Relaxed structures from a DFT study of these cases:
- an O vacancy with added N near the interface of amorphous La2O3 on amorphous SiO2
- an O vacancy near the interface of amorphous La2O3 on amorphous SiO2

They can include metastable forms and reference structures, such as a clean host or a free molecule. Learned potentials proposed many of the starting structures, and made any amorphous part.

A periodic cell (La36NO123Si35, net moment 1 μB), relaxed in r2SCAN:
195
Lattice="11 0 0 0 11 0 0 0 26.0342" pbc="T T T"
La 4.87 10.488 0.151
O 4.69 5.737 0.292
La 1.355 0.919 0.393
O 5.842 8.064 0.41
O 0.906 8.198 0.382
O 2.671 3.446 0.729
O 7.437 10.86 0.685
O 9.99 0.505 0.8
La 8.673 3.083 0.799
O 0.102 3.393 0.909
La 10.252 6.502 0.911
O 2.919 10.383 1.1
La 2.748 7.015 1.422
O 6.186 3.366 1.538
O 8.676 5.045 2.224
La 7.263 9.008 2.509
O 5.338 10.494 2.544
O 0.824 6.078 2.602
O 9.577 8.342 2.572
La 6.219 5.401 2.708
O 1.296 1.173 2.861
O 8.488 2.021 2.872
La 2.255 3.845 3.134
La 10.088 0.162 3.24
La 6.287 1.607 3.24
O 3.879 5.599 3.205
O 2.544 8.281 3.346
La 2.984 10.573 3.43
O 6.296 7.531 4.025
La 0.181 7.642 4.21
La 9.328 4.105 4.331
O 6.771 3.972 4.43
O 8.097 10.203 4.448
O 3.384 2.537 4.718
O 0.578 10.064 4.846
O 10.122 1.799 4.946
O 0.789 4.013 4.97
La 4.011 7.447 5.089
O 9.377 6.186 5.542
O 6.111 1.294 5.624
La 1.237 1.756 5.681
O 3.396 10.008 5.742
La 5.187 3.535 6.097
La 7.562 8.361 6.063
O 1.637 7.463 6.201
La 8.416 0.986 6.278
O 3.946 5.54 6.455
La 1.65 5.185 6.923
O 5.44 8.161 6.946
La 1.423 9.65 6.998
La 4.989 10.764 7.246
O 8.78 3.069 7.457
O 7.402 10.372 7.581
O 10.565 0.274 7.659
O 1.513 2.814 7.702
La 8.822 5.623 7.876
O 6.457 4.869 7.993
O 8.721 7.903 8.05
O 5.049 2.122 8.164
O 2.87 10.867 8.474
O 0.007 5.226 8.614
La 4.89 6.441 8.716
La 10.5 2.667 9.102
O 2.899 5.23 9.08
La 9.281 9.899 9.131
La 7.043 2.898 9.191
La 3.105 2.48 9.393
O 8.762 1.272 10.034
O 4.447 8.566 9.969
O 8.727 4.378 10.092
O 0.27 8.895 10.361
La 1.189 5.737 10.482
O 1.119 3.445 10.724
La 2.45 9.858 10.676
O 6.323 6.378 10.966
N 3.83 7.776 11.085
O 2.708 1.085 11.209
O 8.442 9.704 11.358
O 6.524 2.631 11.513
O 4.049 3.765 11.542
La 6.292 8.631 11.585
La 8.031 5.205 12.071
La 8.256 0.985 12.229
O 5.766 10.863 12.35
Si 5.327 3.24 12.404
O 10.621 6.26 12.588
La 10.226 8.729 12.565
La 1.973 2.562 12.695
La 4.249 6.125 12.676
O 10.929 1.428 12.815
O 1.515 9.511 12.957
O 1.901 5.105 13.071
O 5.895 4.519 13.215
O 8.72 3.208 13.267
O 8.165 7.549 13.3
O 4.68 2.097 13.416
Si 5.033 0.506 13.617
Si 0.532 5.626 13.773
O 5.682 7.68 13.819
O 9.628 10.582 14.008
O 3.606 10.847 14.021
Si 10.681 0.763 14.275
Si 2.175 10.113 14.281
O 10.737 4.423 14.535
Si 7.131 7.71 14.543
Si 9.446 3.401 14.679
O 6.146 0.461 14.817
O 1.15 0.26 14.885
O 0.933 6.781 14.894
O 10.053 1.979 15.22
O 2.496 8.877 15.295
O 7.331 9.124 15.334
O 3.521 6.331 15.376
O 8.333 4.054 15.696
O 7.426 6.546 15.651
Si 2.225 7.344 15.698
Si 6.73 10.475 15.96
O 5.658 4.737 16.172
Si 7.263 5.099 16.337
Si 4.247 5.407 16.565
O 7.867 0.265 16.799
O 3.124 4.295 16.938
O 5.482 10.143 16.935
O 2.09 7.345 17.315
O 0.981 2.888 17.697
O 4.471 6.411 17.82
O 7.599 5.125 17.94
Si 8.314 1.101 18.097
O 9.92 1.311 18.119
O 7.581 2.545 18.195
Si 2.391 3.526 18.162
Si 3.322 7.422 18.386
Si 5.197 9.851 18.488
O 3.408 2.359 18.613
O 3.913 8.894 18.571
Si 10.768 2.55 18.725
O 9.769 3.824 18.874
Si 8.145 3.915 18.872
O 6.535 9.161 19.132
O 4.842 0.226 19.27
O 1.968 4.519 19.38
O 7.91 0.348 19.46
Si 3.763 1.302 19.784
O 2.822 6.932 19.817
Si 7.608 9.911 20.097
O 0.381 2.182 20.183
O 2.426 0.526 20.265
O 9.036 9.171 20.331
O 7.646 4.049 20.406
Si 2.499 5.527 20.529
O 4.383 2.177 21.003
Si 1.088 1.012 21.058
O 3.86 4.843 21.066
O 0.026 10.813 21.167
O 0.373 8.228 21.267
Si 10.272 9.407 21.384
O 6.808 10.137 21.476
O 1.478 5.913 21.739
Si 4.393 3.55 21.857
Si 7.459 3.808 21.99
Si 1.358 7.455 22.305
O 2.913 7.99 22.335
O 5.879 3.858 22.363
O 1.589 1.591 22.48
O 8.004 2.346 22.479
O 8.151 5 22.821
O 9.581 9.422 22.835
Si 6.287 10.088 22.972
O 3.473 3.371 23.181
O 4.755 9.626 23.193
O 6.335 0.569 23.633
Si 3.881 8.303 23.578
Si 2.393 2.248 23.723
O 0.824 7.742 23.8
O 7.183 9.049 23.819
Si 7.556 1.647 23.888
O 4.888 7.128 24.025
Si 8.764 8.718 24.012
O 8.991 7.137 24.056
Si 8.328 5.664 24.287
O 8.773 0.802 24.56
O 1.273 3.055 24.61
O 3.256 1.344 24.737
O 0.935 10.32 24.752
O 7.042 2.74 24.923
O 3.014 8.639 24.915
Si 1.316 8.812 24.993
O 6.909 5.919 25.056
O 9.27 4.889 25.295
Si 5.593 6.784 25.479
O 9.178 9.312 25.459
La 4.855 3.349 25.73
O 1.321 5.558 25.878
Si 8.839 10.857 25.922
Si 1.295 3.977 26.011

A periodic cell (La36NO123Si35, charge +1, net moment 2 μB), relaxed in r2SCAN:
195
Lattice="11 0 0 0 11 0 0 0 26.0342" pbc="T T T"
O 4.565 5.779 0.035
La 4.905 10.455 0.022
Si 1.352 3.89 0.064
O 5.745 8.101 0.265
O 0.931 8.195 0.334
La 1.333 0.855 0.448
O 7.411 10.836 0.567
La 8.703 2.979 0.745
O 9.972 0.436 0.805
O 2.732 3.354 0.814
O 0.113 3.301 0.929
La 10.316 6.442 0.873
O 3.018 10.436 1.063
La 2.79 7.032 1.367
O 6.08 3.263 1.536
O 8.752 5.002 2.154
La 7.248 8.992 2.432
O 5.389 10.576 2.418
O 0.869 6.099 2.582
O 9.532 8.374 2.608
O 8.598 2.041 2.836
La 6.446 5.305 2.786
O 1.304 0.929 2.937
O 4.086 5.741 2.945
La 10.048 0.045 3.272
La 2.723 3.83 3.267
La 6.354 1.533 3.422
O 2.652 8.296 3.381
La 3.152 10.606 3.434
O 6.386 7.501 4.014
O 4.061 2.25 4.115
La 9.676 3.924 4.138
La 0.214 7.615 4.208
O 7.891 10.328 4.335
O 6.977 3.999 4.548
O 1.027 3.67 4.837
O 10.128 1.69 5.027
La 3.995 7.18 4.951
O 0.299 9.889 4.989
O 10.055 5.773 5.609
La 1.262 1.523 5.722
O 3.593 4.983 5.674
O 6.203 1.324 5.82
O 3.057 10.649 5.891
La 7.382 8.556 6.039
O 1.805 7.401 6.139
La 5.314 3.477 6.165
La 8.445 0.995 6.418
La 1.419 5.132 6.723
O 5.24 8.189 6.846
La 1.344 9.504 7.082
La 4.86 10.722 7.518
O 8.703 3.055 7.585
O 7.353 10.323 7.645
O 1.53 2.795 7.684
La 8.777 5.568 7.709
O 10.544 0.22 7.779
O 8.758 7.882 7.778
O 6.277 4.979 8.006
O 4.987 2.096 8.301
O 10.889 5.178 8.562
O 2.782 10.398 8.629
La 4.903 6.766 8.911
O 2.894 5.468 8.978
La 10.563 2.671 9.113
La 9.236 9.784 9.148
La 7.013 2.961 9.281
La 3.137 2.992 9.41
O 4.998 9.022 9.857
O 8.822 1.36 10.062
O 8.53 4.583 10.114
La 0.971 6.046 10.376
O 10.962 8.448 10.438
O 1.06 3.655 10.73
La 2.911 10.054 10.827
O 2.651 1.328 11.011
N 3.133 7.416 11.033
O 6.056 6.528 11.139
O 8.437 9.802 11.4
O 6.486 2.423 11.58
O 4.133 3.833 11.598
La 6.334 8.807 11.697
La 8.035 5.33 12.131
La 8.454 1.111 12.251
O 4.908 10.611 12.371
Si 5.358 3.17 12.451
La 1.908 2.675 12.635
La 10.254 8.74 12.616
O 10.612 6.244 12.659
La 4.306 6.033 12.878
O 10.99 1.391 12.96
O 1.589 9.635 12.995
O 1.952 5.148 13.145
O 8.837 3.341 13.234
O 6.004 4.425 13.245
O 8.161 7.607 13.338
O 4.598 2.095 13.445
Si 4.761 0.483 13.703
Si 0.563 5.632 13.823
O 5.674 7.694 13.914
O 9.483 10.643 14.008
O 3.362 0.132 14.441
Si 10.598 0.731 14.404
Si 2.07 10.138 14.443
O 6.128 0.313 14.6
O 10.825 4.402 14.607
Si 7.14 7.736 14.603
Si 9.482 3.452 14.701
O 0.923 6.796 14.945
O 0.889 0.04 15.141
O 9.968 1.997 15.263
O 2.522 8.84 15.319
O 3.522 6.307 15.423
O 7.359 9.124 15.419
O 8.342 4.087 15.686
O 7.456 6.555 15.671
Si 2.225 7.324 15.749
Si 6.717 10.513 15.9
O 5.677 4.747 16.18
Si 7.281 5.115 16.361
Si 4.261 5.387 16.612
O 7.826 0.391 16.687
O 5.46 10.255 16.887
O 3.147 4.268 16.966
O 2.099 7.31 17.362
O 0.982 2.88 17.729
O 4.498 6.397 17.853
Si 8.298 1.144 18.034
O 7.633 5.155 17.953
O 9.907 1.325 18.115
O 7.58 2.59 18.17
Si 2.392 3.518 18.19
Si 3.351 7.418 18.407
Si 5.198 9.878 18.431
O 3.927 8.902 18.507
O 3.408 2.361 18.661
Si 10.77 2.538 18.758
O 9.775 3.815 18.929
Si 8.155 3.934 18.884
O 6.54 9.159 19.036
O 4.848 0.219 19.269
O 7.867 0.351 19.364
O 1.97 4.542 19.382
Si 3.775 1.286 19.808
O 2.887 6.935 19.85
Si 7.609 9.91 20.007
O 0.398 2.16 20.212
O 9.05 9.2 20.245
O 2.445 0.503 20.291
O 7.608 4.059 20.401
Si 2.523 5.525 20.538
O 4.411 2.143 21.035
Si 1.113 0.991 21.089
O 3.861 4.805 21.081
O 0.34 8.199 21.21
O 0.044 10.796 21.182
Si 10.262 9.399 21.328
O 6.818 10.11 21.398
O 1.503 5.922 21.744
Si 4.401 3.521 21.877
Si 7.453 3.813 21.983
Si 1.345 7.473 22.256
O 2.872 8.082 22.257
O 5.881 3.851 22.398
O 1.637 1.539 22.524
O 8.021 2.358 22.464
O 8.154 5.002 22.805
O 9.556 9.388 22.772
Si 6.309 10.072 22.895
O 4.757 9.676 23.128
O 3.491 3.34 23.21
Si 3.876 8.348 23.473
O 6.391 0.537 23.579
Si 2.451 2.184 23.771
O 4.912 7.17 23.84
O 0.826 7.755 23.761
O 7.175 9.011 23.753
Si 7.573 1.64 23.859
Si 8.757 8.689 23.96
O 8.997 7.113 24.059
Si 8.317 5.649 24.276
O 8.817 0.844 24.549
O 1.342 2.961 24.693
O 0.967 10.334 24.735
O 3.37 1.321 24.787
O 3.042 8.649 24.848
O 7.003 2.697 24.91
Si 1.335 8.817 24.946
O 6.872 5.914 25.011
O 9.236 4.858 25.294
Si 5.546 6.82 25.321
O 9.185 9.301 25.393
La 4.882 3.504 25.674
O 1.365 5.468 25.916
Si 8.845 10.835 25.868

A periodic cell (La36NO123Si35, charge +3, net moment 2 μB), relaxed in r2SCAN:
195
Lattice="11 0 0 0 11 0 0 0 26.0342" pbc="T T T"
O 4.71 5.822 0.247
La 1.357 0.884 0.328
O 0.948 8.215 0.338
O 5.837 8.167 0.286
O 2.784 3.402 0.635
O 7.45 10.882 0.597
La 8.772 3.002 0.722
O 10.01 0.466 0.798
La 10.307 6.478 0.83
O 0.195 3.355 0.902
O 3.04 10.491 1.009
La 2.774 7.061 1.338
O 6.002 3.255 1.507
O 8.735 5.003 2.136
La 7.302 9.034 2.42
O 5.386 10.651 2.425
O 0.898 6.107 2.523
O 9.54 8.322 2.555
La 6.353 5.341 2.653
O 8.602 2.067 2.849
O 1.376 1.101 2.869
La 2.455 3.861 3.014
O 3.998 5.654 3.168
La 10.139 0.149 3.252
La 6.412 1.599 3.319
O 2.652 8.339 3.306
La 3.125 10.619 3.343
O 6.36 7.553 3.976
La 9.566 4.051 4.19
La 0.21 7.641 4.167
O 6.908 4.019 4.423
O 8.007 10.332 4.361
O 3.664 2.529 4.457
O 1.027 3.976 4.849
La 4.04 7.315 4.912
O 0.378 9.928 4.881
O 10.249 1.807 4.988
La 1.473 1.759 5.57
O 9.86 5.951 5.601
O 6.232 1.377 5.702
O 3.098 10.738 5.816
La 5.261 3.532 6.036
La 7.483 8.557 6.027
O 1.768 7.506 6.117
La 8.531 1.018 6.313
O 3.925 5.506 6.446
La 1.491 5.266 6.811
O 5.32 8.265 6.829
La 1.401 9.639 7.011
La 4.92 10.89 7.293
O 1.633 2.865 7.646
O 8.802 3.044 7.564
O 7.378 10.423 7.6
O 10.592 0.25 7.813
La 8.812 5.608 7.772
O 8.683 7.917 7.923
O 6.385 4.892 7.963
O 4.999 2.163 8.206
La 4.838 6.48 8.417
O 10.936 5.221 8.584
O 3.034 10.225 8.633
La 10.635 2.606 9.04
O 2.845 5.441 9.112
La 7.083 2.897 9.22
La 9.224 9.877 9.184
La 3.181 2.984 9.41
O 8.899 1.333 10.073
O 8.491 4.574 10.132
O 4.014 8.161 10.385
La 1.004 5.913 10.479
O 0.162 8.928 10.524
O 1 3.678 10.766
La 2.317 10.155 10.819
O 2.409 1.377 10.917
N 3.31 7.531 11.207
O 6.075 6.564 11.374
O 8.323 9.774 11.427
O 6.453 2.323 11.502
O 4.108 3.774 11.618
La 6.314 8.749 11.931
La 8.038 5.316 12.155
La 8.474 1.13 12.265
O 4.675 10.461 12.29
Si 5.349 3.06 12.412
La 1.876 2.707 12.675
O 10.575 6.291 12.672
La 10.2 8.787 12.695
O 0.045 1.335 13.01
La 4.387 5.919 13.008
O 1.921 5.201 13.089
O 1.478 9.588 13.112
O 8.838 3.317 13.245
O 6.015 4.284 13.24
O 4.576 1.967 13.367
O 8.116 7.654 13.387
Si 4.665 0.35 13.63
Si 0.543 5.664 13.825
O 9.453 10.661 14.029
O 5.675 7.681 14.059
O 3.288 0.116 14.447
O 6.067 0.096 14.468
Si 10.598 0.716 14.461
Si 2.016 10.104 14.537
O 10.826 4.398 14.569
Si 9.483 3.446 14.716
Si 7.162 7.727 14.717
O 0.908 6.796 14.96
O 0.836 10.993 15.247
O 9.985 2.005 15.278
O 3.499 6.275 15.44
O 2.526 8.817 15.384
O 7.408 9.104 15.527
O 8.342 4.061 15.702
O 7.535 6.522 15.714
Si 2.21 7.298 15.787
Si 6.679 10.494 15.882
O 5.678 4.775 16.155
Si 7.288 5.088 16.396
O 7.741 0.486 16.592
Si 4.258 5.376 16.644
O 5.438 10.244 16.881
O 3.161 4.244 16.981
O 2.078 7.26 17.393
O 0.96 2.903 17.702
O 4.495 6.395 17.87
Si 8.263 1.139 17.983
O 9.873 1.334 18.033
O 7.606 5.125 17.984
O 7.535 2.567 18.212
Si 2.379 3.497 18.195
Si 3.338 7.409 18.427
Si 5.186 9.857 18.431
O 3.898 8.9 18.495
O 3.38 2.321 18.648
Si 10.745 2.52 18.717
O 9.748 3.786 18.945
Si 8.13 3.905 18.917
O 6.509 9.11 19.044
O 4.864 0.205 19.265
O 7.886 0.262 19.272
O 1.982 4.515 19.399
Si 3.776 1.26 19.797
O 2.879 6.931 19.87
Si 7.609 9.86 19.985
O 0.39 2.102 20.149
O 2.459 0.459 20.282
O 9.04 9.139 20.262
O 7.577 4.053 20.428
Si 2.543 5.506 20.542
Si 1.106 0.949 21.039
O 4.413 2.136 21.016
O 3.917 4.815 21.046
O 0.043 10.752 21.144
O 0.364 8.159 21.22
Si 10.274 9.352 21.318
O 6.837 10.126 21.384
Si 4.411 3.518 21.845
O 1.538 5.883 21.768
Si 7.445 3.807 22.006
Si 1.373 7.438 22.265
O 2.907 8.035 22.291
O 1.616 1.529 22.469
O 8.033 2.358 22.478
O 5.873 3.814 22.451
O 8.135 5.012 22.819
O 9.6 9.363 22.782
Si 6.342 10.046 22.884
O 3.46 3.37 23.159
O 4.8 9.627 23.16
Si 3.902 8.312 23.509
O 6.423 0.504 23.602
Si 2.434 2.195 23.69
O 7.21 8.976 23.731
O 0.849 7.732 23.771
Si 7.6 1.621 23.862
O 4.905 7.119 23.944
Si 8.791 8.683 23.967
O 9.037 7.107 24.118
Si 8.343 5.645 24.283
O 8.857 0.842 24.546
O 1.3 2.969 24.601
O 3.355 1.335 24.711
O 0.968 10.32 24.705
O 7.038 2.67 24.933
O 3.058 8.647 24.873
Si 1.351 8.81 24.93
O 6.912 5.905 25.061
O 9.273 4.834 25.278
Si 5.615 6.849 25.402
O 9.191 9.31 25.409
La 4.926 3.561 25.541
O 1.391 5.513 25.834
Si 8.876 10.85 25.872
Si 1.371 3.931 25.967
La 4.945 10.504 26.016

A periodic cell (La36NO123Si35, charge +1), relaxed in r2SCAN:
195
Lattice="11 0 0 0 11 0 0 0 26.0342" pbc="T T T"
La 4.89 10.463 0.113
O 4.719 5.793 0.297
O 5.828 8.146 0.318
La 1.308 0.909 0.357
O 0.913 8.184 0.399
O 2.695 3.446 0.727
O 7.402 10.876 0.654
O 9.965 0.48 0.812
La 8.693 3.039 0.765
O 0.104 3.344 0.885
La 10.223 6.49 0.901
O 2.959 10.512 1.066
La 2.713 6.926 1.443
O 5.903 3.166 1.55
O 8.606 5.005 2.162
La 7.257 8.983 2.491
O 5.31 10.579 2.468
O 0.762 6.03 2.604
O 9.528 8.306 2.576
La 6.185 5.303 2.734
O 1.301 1.177 2.83
O 8.539 2.067 2.84
La 2.274 3.748 3.164
O 3.859 5.548 3.209
La 10.09 0.168 3.255
O 2.547 8.258 3.309
La 6.391 1.51 3.373
La 2.946 10.556 3.431
O 6.278 7.492 3.971
La 0.167 7.611 4.212
La 9.373 4.088 4.29
O 8 10.318 4.338
O 6.789 3.915 4.435
O 3.386 2.444 4.738
O 0.583 10.04 4.812
O 10.115 1.784 4.963
O 0.817 3.962 4.986
La 4.001 7.417 5.084
O 9.439 6.134 5.513
O 6.143 1.296 5.705
O 3.411 9.982 5.722
La 1.224 1.734 5.763
La 5.186 3.522 6.129
La 7.533 8.396 6.071
O 1.646 7.434 6.167
La 8.472 0.998 6.375
O 3.934 5.511 6.444
La 1.635 5.179 6.94
O 5.448 8.138 6.931
La 1.425 9.61 6.992
La 4.97 10.764 7.266
O 8.812 3.074 7.487
O 10.562 0.191 7.61
O 7.396 10.338 7.58
O 1.473 2.821 7.755
La 8.829 5.607 7.852
O 6.457 4.853 7.985
O 8.734 7.897 7.985
O 5.026 2.125 8.186
O 2.851 10.817 8.449
O 0.007 5.278 8.647
La 4.902 6.438 8.743
O 2.907 5.232 9.08
La 9.296 9.86 9.142
La 10.493 2.737 9.222
La 7.038 2.893 9.205
La 3.104 2.557 9.43
O 8.758 1.261 10.024
O 4.44 8.566 9.975
O 8.733 4.367 10.093
O 0.282 8.861 10.357
La 1.211 5.822 10.5
La 2.45 9.877 10.681
O 1.125 3.521 10.767
O 6.343 6.393 10.941
N 3.819 7.769 11.085
O 2.675 1.121 11.193
O 8.446 9.695 11.358
O 6.525 2.647 11.517
O 4.053 3.789 11.557
La 6.288 8.636 11.596
La 8.035 5.217 12.078
La 8.249 0.982 12.235
O 5.768 10.88 12.34
Si 5.332 3.257 12.414
O 10.631 6.273 12.588
La 10.225 8.732 12.589
La 1.974 2.59 12.722
La 4.243 6.138 12.71
O 10.929 1.453 12.803
O 1.512 9.525 12.952
O 1.913 5.134 13.091
O 5.903 4.538 13.219
O 8.72 3.215 13.26
O 8.166 7.546 13.303
O 4.683 2.11 13.417
Si 5.038 0.518 13.614
Si 0.535 5.643 13.783
O 5.687 7.691 13.823
O 9.63 10.604 13.994
O 3.61 10.854 14.004
Si 10.684 0.785 14.264
Si 2.177 10.128 14.275
O 10.737 4.432 14.528
Si 7.136 7.717 14.55
Si 9.444 3.413 14.674
O 6.158 0.47 14.808
O 1.156 0.285 14.868
O 0.924 6.801 14.903
O 10.053 1.992 15.214
O 2.492 8.895 15.292
O 7.345 9.137 15.324
O 3.517 6.351 15.384
O 8.328 4.068 15.686
O 7.426 6.559 15.661
Si 2.219 7.364 15.705
Si 6.74 10.486 15.956
O 5.655 4.754 16.177
Si 7.262 5.109 16.342
Si 4.242 5.421 16.572
O 7.877 0.271 16.798
O 3.117 4.306 16.934
O 5.487 10.148 16.922
O 2.086 7.369 17.32
O 0.98 2.892 17.715
O 4.462 6.42 17.83
O 7.609 5.128 17.942
Si 8.324 1.105 18.097
O 9.93 1.313 18.135
O 7.59 2.549 18.188
Si 2.393 3.535 18.161
Si 3.318 7.441 18.39
Si 5.206 9.86 18.476
O 3.417 2.371 18.609
O 3.918 8.909 18.572
Si 10.775 2.55 18.75
O 9.77 3.818 18.912
Si 8.147 3.916 18.874
O 6.544 9.166 19.115
O 4.863 0.24 19.257
O 1.977 4.528 19.383
O 7.915 0.355 19.462
Si 3.78 1.311 19.771
O 2.813 6.953 19.822
Si 7.61 9.915 20.086
O 0.399 2.177 20.208
O 2.451 0.527 20.261
O 9.036 9.178 20.34
O 7.618 4.045 20.403
Si 2.509 5.539 20.523
O 4.399 2.189 20.994
Si 1.116 0.999 21.064
O 3.882 4.865 21.05
O 0.054 10.798 21.174
O 0.356 8.206 21.279
Si 10.276 9.405 21.384
O 6.793 10.138 21.46
Si 4.399 3.566 21.837
O 1.499 5.907 21.75
Si 7.449 3.817 21.986
Si 1.355 7.446 22.307
O 2.897 8.019 22.332
O 5.873 3.87 22.391
O 1.636 1.543 22.501
O 7.991 2.36 22.493
O 8.147 5.013 22.809
O 9.594 9.426 22.843
Si 6.292 10.071 22.958
O 3.467 3.394 23.159
O 4.759 9.624 23.216
O 6.35 0.541 23.642
Si 3.872 8.303 23.569
Si 2.432 2.241 23.722
O 0.838 7.715 23.816
O 7.186 9.012 23.784
Si 7.541 1.648 23.89
O 4.87 7.105 23.989
Si 8.768 8.711 24.003
O 9.009 7.131 24.082
Si 8.33 5.661 24.276
O 8.778 0.839 24.578
O 1.298 3.026 24.612
O 3.338 1.396 24.763
O 0.945 10.292 24.751
O 6.992 2.721 24.937
O 3.031 8.63 24.931
O 6.9 5.923 25.042
Si 1.326 8.784 25.003
O 9.253 4.864 25.285
Si 5.601 6.83 25.44
O 9.153 9.315 25.456
La 4.848 3.506 25.637
O 1.307 5.53 25.875
Si 8.816 10.857 25.915
Si 1.303 3.951 26.01

A periodic cell (La36NO123Si35, charge +4, net moment 1 μB), relaxed in r2SCAN:
195
Lattice="11 0 0 0 11 0 0 0 26.0342" pbc="T T T"
La 1.392 0.934 0.318
O 4.833 5.791 0.303
O 5.893 8.165 0.267
O 0.997 8.222 0.365
La 8.808 3.029 0.727
O 2.801 3.547 0.722
O 7.522 10.896 0.685
La 10.313 6.529 0.767
O 10.089 0.435 0.851
O 0.24 3.369 0.925
O 3.044 10.549 0.99
La 2.803 6.951 1.309
O 6.027 3.138 1.505
O 8.692 4.956 2.194
La 7.322 8.934 2.336
O 0.93 6.053 2.425
O 5.394 10.568 2.398
O 9.534 8.223 2.505
La 6.229 5.248 2.615
O 8.71 2.083 2.887
O 1.519 1.216 3.079
La 2.078 3.909 3.115
La 10.204 0.085 3.285
La 6.548 1.449 3.262
O 3.913 5.478 3.251
O 2.766 8.217 3.271
La 3.142 10.448 3.293
O 6.304 7.476 3.912
La 0.099 7.376 4.191
La 9.276 3.975 4.266
O 8.054 10.358 4.254
O 6.804 3.902 4.398
O 0.521 4.556 4.849
O 0.401 9.726 4.833
O 10.285 1.723 5.048
La 4.04 7.197 4.959
O 3.052 3.195 5.229
O 6.111 1.297 5.601
O 9.159 6.582 5.619
La 1.462 1.594 5.702
O 3.064 10.683 5.723
La 7.553 8.349 5.854
O 1.717 7.307 6.043
La 5.251 3.557 6.136
La 8.557 0.905 6.347
O 5.318 8.329 6.699
La 1.755 5.023 6.771
O 4.078 5.581 6.826
La 1.398 9.445 6.89
La 4.993 10.811 7.129
O 8.829 3.006 7.497
O 7.395 10.342 7.551
O 10.492 10.719 7.702
O 1.474 2.692 7.804
La 8.883 5.559 7.758
O 6.561 4.795 7.953
O 5.088 2.072 8.182
O 7.809 7.565 8.25
O 0.123 5.296 8.484
La 5.452 6.692 8.509
O 2.971 10.754 8.63
La 10.53 2.709 9.235
La 7.084 2.833 9.19
La 9.04 9.689 9.179
La 3.101 2.162 9.399
O 2.84 7.156 9.365
O 8.764 1.198 10.022
O 8.871 4.45 10.132
O 10.99 8.509 10.488
La 0.714 5.914 10.56
La 2.046 9.835 10.607
O 1.141 3.614 10.683
N 3.102 7.145 10.665
O 6.101 6.477 11.05
O 3.886 8.201 11.061
O 2.325 0.991 11.171
O 3.984 3.693 11.421
O 6.528 2.689 11.498
O 8.378 9.677 11.463
La 6.331 8.658 11.828
La 7.924 5.178 12.098
La 8.259 1.017 12.273
Si 5.243 3.209 12.33
O 5.767 10.905 12.326
La 1.867 2.65 12.675
O 10.463 6.201 12.697
O 10.839 1.509 12.815
La 4.162 6.065 12.807
La 10.095 8.677 12.78
O 1.437 9.464 12.923
O 1.825 5.175 13.072
O 5.747 4.493 13.186
O 4.575 2.072 13.321
O 8.684 3.272 13.29
O 8.01 7.497 13.345
Si 4.986 0.506 13.598
Si 0.469 5.624 13.854
O 5.57 7.647 13.919
O 3.576 10.781 13.917
O 9.59 10.631 14.003
Si 2.132 10.103 14.232
Si 10.646 0.812 14.281
O 10.76 4.369 14.592
Si 7.029 7.699 14.65
Si 9.407 3.426 14.724
O 1.134 0.29 14.801
O 6.076 0.501 14.809
O 0.854 6.811 14.929
O 9.985 1.985 15.235
O 2.44 8.877 15.251
O 7.273 9.184 15.253
O 3.446 6.32 15.371
O 8.299 4.122 15.699
Si 2.172 7.363 15.726
O 7.382 6.601 15.773
Si 6.694 10.524 15.959
O 5.627 4.771 16.16
Si 7.223 5.119 16.41
Si 4.211 5.424 16.585
O 7.87 0.293 16.748
O 5.478 10.146 16.941
O 3.102 4.313 16.961
O 2.072 7.396 17.333
O 0.988 2.899 17.732
O 4.459 6.465 17.795
O 7.569 5.109 17.994
Si 8.337 1.099 18.069
O 9.941 1.315 18.101
O 7.591 2.534 18.177
Si 2.407 3.514 18.191
Si 3.315 7.462 18.4
Si 5.217 9.856 18.506
O 3.449 2.35 18.592
O 3.912 8.928 18.596
Si 10.777 2.541 18.755
O 9.762 3.803 18.925
Si 8.14 3.885 18.897
O 6.554 9.14 19.124
O 4.909 0.24 19.287
O 7.945 0.318 19.416
O 2.027 4.48 19.444
Si 3.817 1.314 19.774
O 2.826 6.934 19.818
Si 7.652 9.888 20.062
O 0.401 2.158 20.208
O 2.488 0.533 20.264
O 9.077 9.154 20.325
O 7.603 3.995 20.422
Si 2.565 5.526 20.546
O 4.433 2.209 20.992
Si 1.144 0.991 21.053
O 3.966 4.897 21.069
O 0.408 8.188 21.25
O 0.096 10.781 21.171
Si 10.325 9.384 21.355
O 6.867 10.145 21.455
Si 4.452 3.578 21.839
O 1.571 5.902 21.785
Si 7.486 3.784 22.004
Si 1.416 7.455 22.282
O 2.959 8.04 22.308
O 1.671 1.538 22.496
O 8.055 2.334 22.508
O 5.917 3.832 22.46
O 8.207 4.991 22.8
O 9.663 9.4 22.832
Si 6.393 10.027 22.949
O 3.5 3.41 23.159
O 4.853 9.611 23.24
Si 3.939 8.293 23.54
O 6.483 0.469 23.704
Si 2.488 2.233 23.692
O 0.901 7.768 23.791
O 7.264 8.929 23.755
Si 7.644 1.62 23.906
O 4.907 7.074 23.978
Si 8.852 8.678 23.989
O 9.124 7.1 24.128
Si 8.406 5.638 24.256
O 8.908 0.869 24.622
O 1.362 2.982 24.637
O 3.417 1.4 24.741
O 1.022 10.345 24.749
O 3.104 8.653 24.908
O 7.076 2.686 24.956
O 6.982 5.921 25.029
Si 1.402 8.829 24.962
O 9.315 4.827 25.277
Si 5.682 6.83 25.404
O 9.217 9.305 25.447
La 4.932 3.509 25.55
O 1.361 5.546 25.757
Si 8.934 10.85 25.926
Si 1.401 3.977 25.977
La 4.967 10.499 26.01
